Computed values

Cr incorporated on the Hf sublattice in ordered Hf0.5Zr0.5O2 in #7 (polar orthorhombic phase, Hf and Zr in alternate (001) planes, charge +1, spin 1/2, about C1 symmetry, nucleus: O with 1 Cr at 1.83 Å, 1 Hf at 2.09 Å and 1 Zr at 2.24 Å, 1.83 Å from the atom with the most spin) was studied in hybrid DFT (HSE06) (remark: may be spin-contaminated), where its p-orbital spin population in the atom's PAW sphere equals -0.010 electrons.

Within DLPNO-CCSD(T)/CBS//B3LYP-D4 plus ωB97M-V/SMD solvation, the formation of CH3(NH2) and SiF3(OH) from SiF3(NHCH3) and H2O in aqueous solution (undissociated molecules at 1 mol/L in pure water, no explicit solvent) (remark: checked against only a few measurements) is found to have a change in Gibbs energy on reaction at 25 °C of -40.1 kJ/mol.

Within HSE06 on r²SCAN+rVV10 geometries, La,Ta-codoped polar orthorhombic Hf0.5Zr0.5O2 (Pca2₁) with 6.25% La and 6.25% Ta on the cation sites ((001) film at -2% biaxial strain, one quasi-random Hf14Zr14La2Ta2O64 cell, lowest unconstrained path found for polarization reversal in 32 formula units) (remark: not checked against measurements) is found to have a polarization reversal barrier of 29.0 meV per formula unit.

A Ti atom (bonded to 2 N at 2.11 Å, 3 O at 2.15 to 2.25 Å and 1 Ti at 2.89 Å; 2.0 Å from the defect's centre; in the electrode's outer plane that the polarization points towards) at an N vacancy (1.1 Å into the electrode from the electrode's outer plane that the polarization points towards) in a stack of TiN(111)/Hf0.5Zr0.5O2 (orthorhombic)/TiN(111) + 5.6 O/nm² was studied in r²SCAN ΔSCF (remark: atoms' shifts narrowly missed their lab check; one small model of the interface; the oxide has a head-to-head domain wall), where its defect-induced shift in the Ti 2p binding energy of the same atom equals -0.33 eV.

A surface Ga atom (bonded to 3 As, and to O of the adsorbate; 0.2 Å below the adsorbate-free surface's top heavy atom) beside the adsorbed product of the step H2O → OH* + H* (H2O dissociates at a bond to H) on bare GaAs(110) (coverage 0.74 per nm²) was studied in HSE06 ΔSCF on r²SCAN+rVV10 geometries (remark: its lab check passed, but had no case like this; the product may have lower forms), where its Ga 2p3/2 chemical shift referenced to the substrate's own Ga 2p3/2 line equals -0.21 eV.

gaseous P4 (name: tetraphosphorus) was studied in binary-encounter-Bethe (BEB) theory on G0W0 levels//ωB97X-D3(BJ) (remark: not checked against measurements), where its Maxwellian electron-impact ionization rate coefficient at Te = 2 eV equals 8.1e-16 m³/s, its Maxwellian electron-impact ionization rate coefficient at Te = 3 eV equals 5.8e-15 m³/s, its Maxwellian electron-impact ionization rate coefficient at Te = 5 eV equals 3.2e-14 m³/s and its Maxwellian electron-impact ionization rate coefficient at Te = 10 eV equals 1.4e-13 m³/s.

Within DD-PBE0 on r²SCAN geometries, an added Ni atom in a-InGaZnO4 (charge +3, mean over cells) (remark: not checked against measurements; a learned potential made the glass; an electronic state is unsure; charge or spin leaves the guest in some cells) is found to have a barrier to diffuse 10 Å from its lowest-energy site of 2.88 eV.

Ag substituting for Ru at the Σ3 (111)[1-10] symmetric tilt grain boundary in CsCl-type RuAl (6.49 solute atoms per nm²) was studied in LAK + Landauer transport (remark: the same calculation in r2SCAN missed its lab check on pure metals' clean boundaries; the solute hardly binds there; the solute's site lies off the boundary plane; may not be converged), where its solute-induced increase in specific grain boundary resistance equals 0.49 fΩ m², its specific resistance (resistance × area) equals 2.02 fΩ m², its 1 − T̄ (T̄ = mean electron transmission probability) equals 73.6 % and its Landauer conductance per unit area equals 0.3654 ×10¹⁵ S/m².

the gas-phase ligand exchange MoOCl4 + Al(N(CH3)2)3 → MoO(N(CH3)2)Cl3 + Al(N(CH3)2)2Cl was studied in ωB97M-V//ωB97X-D3(BJ) (remark: not checked against measurements), where its reaction enthalpy ΔHr (298 K) equals -130.0 kJ/mol, its ΔG_rxn (100 °C, 1 bar) equals -141.0 kJ/mol, its ΔG_rxn (200 °C, 1 bar) equals -143.5 kJ/mol, its ΔG_rxn (300 °C, 1 bar) equals -146.0 kJ/mol and its ΔG_rxn (400 °C, 1 bar) equals -148.4 kJ/mol.

Within rev-vdW-DF2 with HSE06 band edges, a Na interstitial defect in ordered AlSb0.125As0.875 in #216 (an ordered alloy, with the pure elements as reservoirs) (remark: a lower state may be missing; not checked against measurements) is found to have a formation energy (EF = Eg/2) of 0.69 eV and an equilibrium charge state for a mid-gap Fermi level of 1 e.

Within r²SCAN with a full core hole, an O atom (neighbours Ga at 1.91 Å (which has 5 O), Zn at 1.92 Å (5 O), Ga at 2.07 Å (5 O), Zn at 2.13 Å (5 O); 3.68 Å from the defect) at an O vacancy (charge 0; the missing O was bonded to 3 Ga; nearest metals Ga at 1.6 Å, Ga at 1.7 Å, Ga at 2.1 Å, Zn at 2.8 Å and Ga at 3.0 Å) in amorphous oxide of Ga and Zn in the atomic ratio 5:1 (remark: such values missed their lab check; a learned potential made the glass) is found to have an E_onset(with defect) − E_onset(without defect) for the same atom's O K-edge absorption of -0.03 eV and a shift in the center of gravity of the O K-edge absorption relative to the same atom without the defect of 0.33 eV.

a perovskite cell of 8 BaTiO3 units with co-substitution of 4 Ba by Sr and 4 Ti by Hf (one quasi-random cell, stress-free, space group P1, pseudocubic axes a ≤ b ≤ c, single domain at 0 K and fixed strain) was studied in r²SCAN+rVV10 with PBEsol's Born charges and ε∞ (remark: this method missed its lab check; the cell is polar, so this may be a frozen ferroelectric's response), where its smallest principal component of the static permittivity tensor equals 46.1, its intermediate principal value of the static permittivity tensor equals 54.0 and its max. principal static k-value equals 57.4.

the Si–H cleavage reaction of SiF3-H with NH2O⁻ in water (3 further explicit waters, etchant at 1 mol/L, associative path) was studied in LC-ωPBE-D3(BJ)/SMD//B3LYP-D4 (remark: this method missed its lab check), where its Gibbs free energy of the reactant complex relative to the separated reactants at 25 °C equals 38.3 kJ/mol, its ΔG for forming the first intermediate, an adduct, from the separate reactants at 25 °C equals -71.5 kJ/mol, its relative free energy of TS2 at 25 °C (Si-O bond formation, separated reactants taken as zero) equals -50.8 kJ/mol, its Gibbs energy ΔG of the 2nd intermediate (addition complex) relative to the infinitely separated reactants at 25 °C equals -51.5 kJ/mol, its Gibbs free energy of TS3 (H transfer) relative to the separated reactants at 25 °C equals -54.4 kJ/mol and its Gibbs free energy of the third intermediate (adduct) relative to the separated reactants at 25 °C equals -71.2 kJ/mol.

Within r²SCAN on r²SCAN+rVV10 geometries, a C atom (bonded to 3 H and C) of intact adsorbed (1,5-cyclooctadiene)(ethylcyclopentadienyl)iridium on Ir(111) surface with a 1/4 ML (2×2) oxygen overlayer in fcc hollow sites (coverage 0.98 per nm²) (remark: the hole is probably overscreened in this small cell) is found to have a Bader charge of C with the core hole (hole charge included) of -1.09 e and an increase in the adsorbate's Bader electron population with the core hole (an overestimate of the charge transfer) of 0.40.

cleavage by H3PO4 in water of the Si-O bond of the Si(OH)-O corner of a Si4O6 cage, the remaining corners bearing H (cluster model for SiO2) (3 further explicit waters, etchant at 1 mol/L, associative path) was studied in LC-ωPBE-D3(BJ)/SMD//B3LYP-D4 (remark: this method missed its lab check), where its Gibbs free energy of the reactant complex relative to the separated reactants at 25 °C equals 14.9 kJ/mol, its relative Gibbs energy of TS1 (Si-O formation, 25 °C, separated reactants taken as zero) equals 36.1 kJ/mol, its G(adduct intermediate) − G(separated reactants) at 25 °C equals 25.2 kJ/mol, its Gibbs free energy of TS2 (Si–O bond cleavage with H transfer) relative to the separated reactants at 25 °C equals 53.7 kJ/mol and its G(product complex) − G(separated reactants) at 25 °C equals -49.8 kJ/mol.

Bi on a lattice site paired with Pt on a lattice site in diamond cubic Si in #227 (in its lowest form at each charge) was studied in hybrid DFT (HSE06) (remark: the spin is unsure), where its ΔEf (q = 0) at a hydrostatic volume change ΔV/V0 = -1.5% equals 128 meV, its ΔEf (q = 0) at a hydrostatic volume change ΔV/V0 = +1.5% equals -126 meV, its change in defect formation energy at -2% biaxial strain in the (001) plane, most favorable orientation, charge state 0 equals -46 meV, its change in defect formation energy at +2% biaxial strain in the (001) plane, most favorable orientation, charge state 0 equals -408 meV, its strain-induced shift in formation energy for the lowest-energy defect orientation, uniaxial stress along [110], -1% strain, q = 0 equals -48 meV and its strain-induced shift in formation energy for the lowest-energy defect orientation, uniaxial stress along [110], +1% strain, q = 0 equals -154 meV.

thermal ALD of Pt on Pt(111) from Pt(acac)2, then HI, then H2 (doses: 10 Pa for 2 s then 100 Pa for 10 s then 100 Pa for 10 s, with 5 s purges, acac: acetylacetonate) was studied in a mean-field microkinetic model on rev-vdW-DF2 (worse than guessing on published processes) (remark: this model missed its lab check; the model has no sink for the precursor's carbon, so any that stays limits growth; by-products leave only because the model's crowding weakens their binding; self-limited growth, with solid C favoured), where its net Pt GPC at 100 °C equals 0.25 atoms/nm² and its net Pt GPC at 200 °C equals 0.74 atoms/nm².

Within ωB97M-V//r²SCAN+rVV10, the etch reaction 1/2 Ga2O3(s) + 3 Hdmae(g) → Ga(dmae)3(g) + 1.5 H2O(g) (dmae = 2-dimethylaminoethoxide) of solid Ga2O3 in C2/m (remark: only r2SCAN+rVV10 has a lab check's verdict) is found to have an overall reaction energy per atom removed of 0.43 eV.

gaseous triplet IrH2(CH3O)(PF3)3 was studied in ωB97X-D3(BJ) (remark: a species has a lower, rearranged form; a species is a high-lying triplet, not what would really form), where its electric dipole moment equals 2.56 D.

Within r²SCAN+rVV10, a Si atom (in Cl3Si; bonded to 3 Cl, and to Si of the surface) of the adsorbed product of the step Si-H* + SiCl4 → Si-SiCl3* + HCl on (100)-oriented Si0.5Ge0.5 in the 2×1 dimer reconstruction with one chemisorbed H at every dimer atom (coverage 0.82 per nm²) (remark: one random arrangement of the alloy; the product may have lower forms) is found to have an internuclear distance of the silicon-chlorine bond of 2.05 angstrom, a d(Si_ads–Si_surf) of 2.32 angstrom and a vertical distance above the highest heavy atom of the adsorbate-free surface of 2.2 angstrom.

A C atom (in a molecule with no bond to the surface; bonded to 3 H and Si; one of 3 alike) of intact adsorbed SiMe3(OH) on α-cristobalite SiO2(101) surface with 4.9 single silanol groups per nm² (coverage 0.61 per nm²) was studied in r²SCAN on r²SCAN+rVV10 geometries, where its net Bader charge of the carbon atom in the ground state equals -0.73 e, its Bader charge of C with the core hole (hole charge included) equals -1.40 e, its increase in the adsorbate's Bader electron population with the core hole (an overestimate of the charge transfer) equals 0.04 and its initial-state ΔBE(C 1s) range across like atoms (max − min) equals 0.09 eV.

Cr incorporated on the Cd sublattice in cubic CdTe (net spin 3 μB at charge +1 and 4 μB at charge 0) was studied in hybrid DFT (HSE06), where its E(+1/0) - E_VBM equals 0.04 eV and its E_CBM - E(+1/0) equals 1.47 eV.

An F atom (bonded to Ge of the surface) of reacted XeF2 (split into Xe (with no bond to the surface) and 2 × F (on Ge)) on OH- and H-passivated Ge(100)-2×1 (one of each per dimer, OH lining one side of the row and H the other) (coverage 0.78 per nm²) was studied in r²SCAN on r²SCAN+rVV10 geometries (remark: other products may be lower), where its net Bader charge of the fluorine atom in the ground state equals -0.77 e, its Bader charge of F with the core hole (hole charge included) equals -0.04 e and its increase in the adsorbate's Bader electron population with the core hole (an overestimate of the charge transfer) equals 0.24.

An I atom (bonded to Ti, and to Ni of the surface; one of 2 alike) of intact adsorbed TiI4 on bare NiSi(010), in the setting Pnma, whose b is the shortest axis (coverage 0.89 per nm²) was studied in r²SCAN on r²SCAN+rVV10 geometries (remark: the thin slab distorts; the surface is metastable, as it has a lower form; partly dissociated, with a bond stretched by over 18%; at best metastable, as a reacted form is lower), where its net Bader charge of the iodine atom in the ground state equals -0.43 e, its Bader charge of I with the core hole (hole charge included) equals 0.01 e, its increase in the adsorbate's Bader electron population with the core hole (an overestimate of the charge transfer) equals 0.75 and its initial-state ΔBE(I 3d5/2) range across like atoms (max − min) equals 0.21 eV.

Within r²SCAN+rVV10, a Ga dangling bond (two As and one O neighbours) near the interface of Al2O3 on Ga-terminated GaAs(001) (0.8 Å into the GaAs from interface 1, the upper cation-terminated (001) face of GaAs against Al2O3, total charge 0, reaction: among the atoms of Ga-H + HF, a step that breaks Ga-H, Al-O, Al-O, O-Al and F-H and forms Ga-O, O-Al, O-Al, Al-F, Al-F, Al-O, Al-O and H-H) (remark: one path at one site in one model; a more direct path may be much lower; the start is hardly a minimum; not checked against measurements) is found to have a barrier for the forward reaction of 0.01 eV.

Within r²SCAN+rVV10, the reaction Hf-O + NH3 → Hf-NH2 + H-O of one molecule with one Hf-O bond in vitreous HfAl2O5 (at one 2.07 Å bond picked as typical, with the attacked Hf bonded to 7 O, and the leaving O to 1 Al and 2 Hf at angles of 109° and 114° to the bond) (remark: a learned potential made the glass; other bonds change too; the molecule splits at another bond first; the attacked bond doesn't fully break) is found to have a zero-point energy correction to the reaction energy (relative to the free gas and the empty glass) of 0.11 eV.

Within r²SCAN ΔSCF on r²SCAN+rVV10 geometries, a surface Co atom (bonded to 9 Co, and to O and C of the adsorbate; 0.1 Å above the adsorbate-free surface's top heavy atom; one of 3 alike) beside intact adsorbed W(CO)6 on clean Co(0001) (coverage 1.19 per nm²) (remark: its lab check passed, but had no case like this; at best metastable, as a reacted form is lower; about the mean of a spin-split line) is found to have a Co 2p3/2 chemical shift referenced to the substrate's own Co 2p3/2 line of -0.13 eV, an initial-state Co 2p3/2 chemical shift referenced to the substrate signal of -0.15 eV and a Co 2p3/2 XPS shift due to final-state effects, measured from the substrate's own peak of 0.02 eV.

Within DFT-PBEsol, an O interstitial defect paired with a missing W atom in Al5W in #182 (remark: not checked against measurements) is found to have a formation energy relative to the most stable O site in the extreme Al-rich limit, where a native defect has zero formation energy of 0.75 eV, a formation energy relative to the most stable O site in the extreme W-rich limit, where a native defect has zero formation energy of 3.21 eV and a formation energy above that of the most favorable O site, for chemical potentials at the middle of their allowed range of 1.98 eV.

The reaction Al-O + H2O → Al-OH + H-O of one molecule with one Al-O bond in vitreous LaAlO3 (at one 1.76 Å bond picked for a low transition state and for a low product, with the attacked Al bonded to 4 O, and the leaving O to 2 Al and 1 La at angles of 95° and 121° to the bond, before the molecule comes) was studied in r²SCAN+rVV10 (remark: a learned potential made the glass), where its net Bader charge of the aluminum atom under attack equals 2.46 e and its atoms-in-molecules (AIM) net charge of the leaving oxygen equals -1.63 e.

Within r²SCAN+rVV10 with HSE06 band edges, Be incorporated on the Mo sublattice in 2H-MoTe2 in #194 (remark: a charge may not be stable) is found to have an E(-1/-2) - E_VBM of 0.87 eV and an E_CBM - E(-1/-2) of 0.32 eV.

Within hybrid DFT (HSE06), N incorporated on the O sublattice paired with W incorporated on the In sublattice in InGaZnO4 in #10 (Ga and Zn ordered in rows, charge +1, spin 1/2, on the In site with 6 O at a mean 2.19 Å and the O site with 1 Ga and 3 In at a mean 2.15 Å, about Cs symmetry, nucleus: O with 1 Ga at 1.96 Å and 3 In at 2.18 to 2.22 Å, 4.09 Å from the atom with the most spin, mean of 2 alike) (remark: sensitive to the k-mesh) is found to have a p-orbital spin population in the atom's PAW sphere of 0.006 electrons.

Within HISS, an O vacancy with added H near the interface of amorphous HfO2 on amorphous SiO2 (1.5 Å into the amorphous SiO2 from interface 1) (remark: one site in one model; not checked against measurements) is found to have an E_reaction (passivation, H2 reservoir) at EF = E_midgap of amorphous HfO2, negative for exothermic of -0.56 eV.